Computed values

In2 Ni1 Pd1 (Fm-3m) / r2SCAN / formation energy -0.31 eV per atom
La1 Ni2 Si2 (P4/nmm), (100) face, 6.1 Å slab / r2SCAN / mean distance to the nearest neighbour 2.437 Å / distance between the film's outermost nuclei 4.316 Å / shortest distance between two atoms 2.240 Å
Mg1 S1 Se2 Zn2 (P3m1), (11-20) face, 4.0 Å slab / r2SCAN / electron affinity 3.10 eV
Co1 Ru1 Y2 (Fm-3m), (110) face, 14.1 Å slab / HSE06 (remark: doubtful: it includes the strain energy of another functional's geometry) / surface energy 1.74 J/m²
NiTa2O6 (P42/mnm), Sc substituting for Ni, 1 in 4 / PBEsol / substitution energy -6.69 eV
Cs2MnBr6 (Fm-3m), (111) surface, 12.2 Å film / PBEsol / surface energy 0.08 J/m²
Au6 Ga1 Zn1 (C2/m), neutral Au vacancy (next to 8 Au, 2 Ga and 2 Zn), pure-element reservoirs, 32-atom supercell / PBEsol / formation energy 0.47 eV
CaYNi4Si4 (Cmmm), Au substituting for Ni, 1 in 12 / r2SCAN / density of states within about 0.4 eV of the Fermi level 0.585 states/eV per atom
Au3 Ni8 Sc1 (R3m), neutral Sc antisite on the Au site (next to 3 Au, 12 Ni and 1 Sc), simulation box of 36 atoms / r2SCAN (remark: doubtful: the average over energy may be far from the value at the Fermi level itself, and can even change the other way) / density of states within about 0.4 eV of the Fermi level 0.948 states/eV per atom
TaSe2 (P-6m2), Mg substituting for Ta (site 3 of 3), 1 in 16 / optPBE-vdW (remark: doubtful: it includes the strain energy of another functional's geometry) / substitution energy 1.17 eV
S5 Se5 Sn4 Ti1 (Cm) / r²SCAN+rVV10 / volume 24.2 Å³ per atom
Ca1 Ir1 P1 (P213), (001) face, 9.2 Å slab / r2SCAN / computed band gap 0.00 eV
Cd4 Na1 P3 (R-3m), (11-20) face, 4.3 Å slab / TM / electron affinity 2.77 eV
Ca1 Cs1 F2 H1 (P4/mmm) / PBEsol / volume 18.3 Å³ per atom
Ga1 Pd1 Sc1 (P-6m2), (11-20) face, 13.1 Å slab / HSEsol / work function 4.45 eV
Ag2 Cu1 P1 S4 (I-4), (100) face, 13.8 Å slab / HSE03 / computed band gap 2.40 eV